r2SCAN+SOC gives Mo1 Rh6 Si1 [P4/mmm, No. 123] a V/N of 14 Å3/atom.